Simulation summary

We ran HSE06-D3(BJ)//r2SCAN+rVV10 on the etch step (*Si)(*SiH)2SiH + H(g) → (*SiH)2SiH2 + *Si• (H• breaking the Si-Si back bond) on H-covered Si(110) with one adatom bound to each topmost Si (lateral cell size: 1.25 nm²) (remark: its k-points omit Γ, so the gap may be too wide) and found that its computed thin-slab energy gap before the reaction step, taking surface states into account is 2.51 eV, its pre-reaction highest occupied energy level of the slab with respect to vacuum is -5.54 eV, its energy of the lowest unoccupied state of the initial slab, referenced to vacuum is -3.03 eV and its computed thin-slab band gap including surface states with the products adsorbed is 1.48 eV. We ran rev-vdW-DF2 on an adlayer of atomic Sc on Al/Sc-terminated Al3Sc(111) (1.16 nm² cell) (remark: not checked against measurements; at best metastable in rev-vdW-DF2; lies above a mixture of thinner and denser layers in rev-vdW-DF2; the program warned about an electronic state) and found that its E_form per adsorbate (mean, 12.1 nm⁻², μ_Sc = bulk Sc) is 0.17 eV. We ran harmonic transition-state theory on optB88-vdW//rev-vdW-DF2 on the surface dissociation step H₂(ad) → 2 H(ad) on molybdenum(110) with a pre-existing fluorine coverage of 7.1 atoms per nm² (periodic surface cell of 1.12 square nanometres) (remark: the same calculation in rev-vdW-DF2 missed its lab check on clean surfaces' barriers; the saddle has no imaginary mode on a rigid slab; the saddle is mainly another motion than the bond's breaking) and found that its log10 k_b (s⁻¹ per site, unit coverages) at 300 °C is 5.9 and its log10 of the reactive sticking probability at 300 °C, assuming no blocking by the layer is -2.6. When one NH3 molecule in densified amorphous SiO2 is calculated with transition-state theory on r2SCAN+rVV10 (remark: not checked against measurements; the glass is a bond-switching model; uncertain by an order of magnitude or more; a real film may be far more permeable; in some cells a lower path may be missing, or one of the path's saddles is unconfirmed, so the barrier may be too low), the decadic logarithm of the gas permeability coefficient in mol/(m s Pa), low-concentration limit, 200 °C, median of 5 model cells is -27.7, the decadic logarithm of the gas permeability coefficient in mol/(m s Pa), low-concentration limit, 400 °C, median of 5 model cells is -24.3 and the decadic logarithm of the gas permeability coefficient in mol/(m s Pa), low-concentration limit, 900 °C, median of 5 model cells is -20.7. When oxygen in an interstitial position in Al₇BN₈ (space group Cm, #8) (alloy with ordered site occupancies, growth conditions best suited to forming the defect, μ_O − μ_O(elemental) = -4.03 eV) is calculated with r2SCAN with HSE06 band edges (remark: a lower state may be missing; not converged with the cell's size; the host itself is unstable; the chemical potentials are unsure; an unsure finite-size correction; not checked against measurements), the ΔE_f(q = +3) with the Fermi energy at the VBM is 0.30 eV. When gaseous GeH3(OtBu) (name: (tert-butoxy)germane) is calculated with ωB97X-D3(BJ), the Hirshfeld partial charge on germanium is 0.36 e, the Hirshfeld partial charge of each terminal H ligand at the Ge center is -0.07 e and the Hirshfeld charge on the tert-butoxide ligand is -0.17 e. When interstitial Si in GaAl7N8 (space group Cm) (an ordered alloy) is calculated with HSE06 (remark: a lower state may be missing; this method missed its lab check), the highest thermodynamically stable charge state is 4 e and the minimum stable charge q_min is -2 e. We ran LAK on r2SCAN geometries on an O atom (bonded to 2 In and 1 Ga; to 3 In and 1 Ga without the defect; 2.30 Å from the defect) at an O vacancy (charge +2; the missing O was bonded to 2 In, 1 Ga and 1 Zn; nearest metals In at 2.3 Å, Zn at 2.5 Å, In at 3.0 Å, Ga at 3.3 Å and Ga at 3.4 Å) in a-InGaZnO₄ (cooling rate 270 K/ps) (remark: such values missed their lab check; a learned potential made the glass; includes a lasting rearrangement of the glass) and found that its NQCC C_Q for ¹⁷O is -4.13 MHz.